DFT results

r2SCAN+rVV10 predicts that Cd(OH)Cl·2H2O (space group P1) has an energy of formation of -1.14 eV/atom.
r2SCAN meta-GGA predicts that terbium iridium germanide (TbIrGe2) (space group Immm) has an energy of formation of -0.89 eV/atom.